Computed values

surface-hydroxylated m-ZrO₂(-111) (4.5 OH_br/nm²), surface Zr atom (bonded to 6 O, and to S of the adsorbate; 1.7 Å below the adsorbate-free surface's top heavy atom) beside reacted EtSH (split into C2H5S (on Zr) and H (on O)), coverage 0.75 × 10¹⁴ cm⁻²
functional: r2SCAN ΔSCF on r2SCAN+rVV10 geometries
remark: its lab check passed, but had no case like this; other products may be lower; less sure for a transition metal in a compound
core-level Zr 3d5/2 binding-energy shift (relative to the substrate's own line): -0.21 eV
initial-state part of the Zr 3d5/2 shift (relative to the substrate's own line): -0.14 eV
final-state (screening) part of the Zr 3d5/2 shift (relative to the substrate's own line): -0.07 eV